According to HSE06, CuAu-ordered InAlAs2 [P-4m2] has a theoretical band-gap energy of 1.46 eV.